First-principles data

With DFT (r2SCAN), we obtain for Sc<sub>2</sub>TiRh<sub>3</sub> (space group No. 65) a free-carrier plasma frequency of 4.50 eV, an rms electron group velocity at E<sub>F</sub> of 4.11 ×10⁵ m/s, a ρλ of 11.0 ×10⁻¹⁶ Ω m², a smallest intraband plasma frequency of 3.84 eV, a Drude plasma energy (maximum over directions) of 5.13 eV and a ρλ along the most favorable axis of 8.93 ×10⁻¹⁶ Ω m². With DFT (r2SCAN), we obtain for Zr<sub>2</sub>AlB<sub>2</sub> (space group No. 65) a free-carrier plasma frequency of 3.72 eV, an rms electron group velocity at E<sub>F</sub> of 5.47 ×10⁵ m/s, a ρλ of 20.4 ×10⁻¹⁶ Ω m², a smallest intraband plasma frequency of 3.11 eV, a Drude plasma energy (maximum over directions) of 4.36 eV and a ρλ along the most favorable axis of 14.5 ×10⁻¹⁶ Ω m². With DFT (r2SCAN), we obtain for Pd<sub>4</sub>Ag<sub>4</sub>Au<sub>5</sub> (space group No. 87) a free-carrier plasma frequency of 5.24 eV, an rms electron group velocity at E<sub>F</sub> of 7.80 ×10⁵ m/s, a ρλ of 15.1 ×10⁻¹⁶ Ω m², a smallest intraband plasma frequency of 5.00 eV, a Drude plasma energy (maximum over directions) of 5.35 eV and a ρλ along the most favorable axis of 14.6 ×10⁻¹⁶ Ω m². With DFT (r2SCAN), we obtain for YRhIr2B (space group P4/mmm) a free-carrier plasma frequency of 3.82 eV, an rms electron group velocity at E<sub>F</sub> of 3.78 ×10⁵ m/s, a ρλ of 13.3 ×10⁻¹⁶ Ω m², a smallest intraband plasma frequency of 3.80 eV, a Drude plasma energy (maximum over directions) of 3.86 eV and a ρλ along the most favorable axis of 12.8 ×10⁻¹⁶ Ω m². Calculations on TiVCP (space group No. 164) with DFT (r2SCAN) yield a free-carrier plasma frequency of 2.91 eV, an rms electron group velocity at E<sub>F</sub> of 3.83 ×10⁵ m/s, a ρλ of 23.5 ×10⁻¹⁶ Ω m², a smallest intraband plasma frequency of 2.88 eV, a Drude plasma energy (maximum over directions) of 2.96 eV and a ρλ along the most favorable axis of 23.1 ×10⁻¹⁶ Ω m². Calculations on La<sub>3</sub>CuGa<sub>10</sub> (space group No. 47) with DFT (r2SCAN) yield a free-carrier plasma frequency of 3.32 eV, an rms electron group velocity at E<sub>F</sub> of 5.44 ×10⁵ m/s, a ρλ of 26.2 ×10⁻¹⁶ Ω m², a smallest intraband plasma frequency of 2.07 eV, a Drude plasma energy (maximum over directions) of 3.89 eV and a ρλ along the most favorable axis of 20.0 ×10⁻¹⁶ Ω m². With DFT (r2SCAN), we obtain for ScTiN (space group Pnma) a free-carrier plasma frequency of 2.75 eV, an rms electron group velocity at E<sub>F</sub> of 2.85 ×10⁵ m/s, a ρλ of 19.8 ×10⁻¹⁶ Ω m², a smallest intraband plasma frequency of 0.74 eV, a Drude plasma energy (maximum over directions) of 3.55 eV and a ρλ along the most favorable axis of 12.3 ×10⁻¹⁶ Ω m². With DFT (r2SCAN), we obtain for V<sub>6</sub>FePt (space group No. 200) a free-carrier plasma frequency of 2.70 eV, an rms electron group velocity at E<sub>F</sub> of 2.37 ×10⁵ m/s and a ρλ of 17.3 ×10⁻¹⁶ Ω m². Calculations on HfTa<sub>4</sub>Mo (space group No. 12) with DFT (r2SCAN) yield a free-carrier plasma frequency of 5.80 eV, an rms electron group velocity at E<sub>F</sub> of 4.52 ×10⁵ m/s, a ρλ of 7.01 ×10⁻¹⁶ Ω m², a smallest intraband plasma frequency of 4.89 eV, a Drude plasma energy (maximum over directions) of 6.96 eV and a ρλ along the most favorable axis of 4.89 ×10⁻¹⁶ Ω m². Calculations on ScZn<sub>3</sub> (space group No. 194) with DFT (r2SCAN) yield a free-carrier plasma frequency of 4.75 eV, an rms electron group velocity at E<sub>F</sub> of 5.79 ×10⁵ m/s, a ρλ of 13.4 ×10⁻¹⁶ Ω m², a smallest intraband plasma frequency of 4.56 eV, a Drude plasma energy (maximum over directions) of 5.12 eV and a ρλ along the most favorable axis of 11.5 ×10⁻¹⁶ Ω m². Calculations on Y2Rh3Ge (space group R-3m) with DFT (r2SCAN) yield a free-carrier plasma frequency of 4.36 eV, an rms electron group velocity at E<sub>F</sub> of 4.97 ×10⁵ m/s, a ρλ of 13.5 ×10⁻¹⁶ Ω m², a smallest intraband plasma frequency of 3.48 eV, a Drude plasma energy (maximum over directions) of 5.74 eV and a ρλ along the most favorable axis of 8.19 ×10⁻¹⁶ Ω m². With DFT (r2SCAN), we obtain for CsK<sub>3</sub>Na<sub>8</sub> (space group No. 156) a free-carrier plasma frequency of 3.35 eV, an rms electron group velocity at E<sub>F</sub> of 6.23 ×10⁵ m/s, a ρλ of 28.3 ×10⁻¹⁶ Ω m², a smallest intraband plasma frequency of 3.03 eV, a Drude plasma energy (maximum over directions) of 3.50 eV and a ρλ along the most favorable axis of 26.3 ×10⁻¹⁶ Ω m². With DFT (r2SCAN), we obtain for HfZrAu2Ga2 (space group P-6m2) a free-carrier plasma frequency of 2.26 eV, an rms electron group velocity at E<sub>F</sub> of 3.25 ×10⁵ m/s, a ρλ of 41.2 ×10⁻¹⁶ Ω m², a smallest intraband plasma frequency of 1.90 eV, a Drude plasma energy (maximum over directions) of 2.42 eV and a ρλ along the most favorable axis of 38.6 ×10⁻¹⁶ Ω m². Calculations on Pd<sub>6</sub>ZnAl<sub>5</sub> (space group No. 71) with DFT (r2SCAN) yield a free-carrier plasma frequency of 7.70 eV, an rms electron group velocity at E<sub>F</sub> of 10.2 ×10⁵ m/s, a ρλ of 8.66 ×10⁻¹⁶ Ω m², a smallest intraband plasma frequency of 7.51 eV, a Drude plasma energy (maximum over directions) of 7.82 eV and a ρλ along the most favorable axis of 8.35 ×10⁻¹⁶ Ω m². With DFT (r2SCAN), we obtain for FeCoGaGe (space group No. 216) a free-carrier plasma frequency of 3.85 eV, an rms electron group velocity at E<sub>F</sub> of 4.96 ×10⁵ m/s and a ρλ of 17.9 ×10⁻¹⁶ Ω m². With DFT (r2SCAN), we obtain for ScTi<sub>2</sub>Ru (space group No. 71) a free-carrier plasma frequency of 3.53 eV, an rms electron group velocity at E<sub>F</sub> of 3.56 ×10⁵ m/s, a ρλ of 14.8 ×10⁻¹⁶ Ω m², a smallest intraband plasma frequency of 3.16 eV, a Drude plasma energy (maximum over directions) of 3.93 eV and a ρλ along the most favorable axis of 11.4 ×10⁻¹⁶ Ω m².